r2SCAN predicts that Ga₃AlAs₂Sb₂ [Pmm2] ((100) biaxial strain, ε = +0.8%) has a lowest optical phonon at the zone centre (negative if imaginary) of 54.93 cm⁻¹.